{"formula": "monoclinic HfO2", "sg": "P21/c", "case": "Al on Hf's site next to F on O's site, charge +1, spin 1/2, on the O site with 3 Hf at a mean 2.08 Å, about C1 symmetry, nucleus: O with 3 Hf at 2.12 to 2.21 Å and 1 O at 2.40 Å, with the most spin", "xc": "HSE06", "remark": "a lower, rearranged state exists", "¹⁷O Fermi contact term [MHz]": -54.6, "oxygen-17 anisotropic hyperfine constant b, defined by A∥ = a + 2b [MHz]": -112, "nuclear quadrupole coupling constant of ¹⁷O [MHz]": -11.8, "electric field gradient asymmetry parameter": 0.00, "Voronoi atomic spin population ρ [electrons]": 0.716, "site-projected net spin of s character (PAW sphere) [electrons]": 0.012}
{"formula": "corundum (Al2O3)", "case": "P-on-O substitution (PO), charge 0, spin 1/2, about C2 symmetry, nucleus: O with 4 Al at 1.87 to 1.98 Å, 2.76 Å from the atom with the most spin, mean of 2 alike", "xc": "DD-PBE0 on HSE06 geometries", "¹⁷O Fermi contact term [MHz]": -46.2, "oxygen-17 anisotropic hyperfine constant b, defined by A∥ = a + 2b [MHz]": -8.90, "nuclear quadrupole coupling constant of ¹⁷O [MHz]": 2.09, "Voronoi atomic spin population ρ [electrons]": 0.064}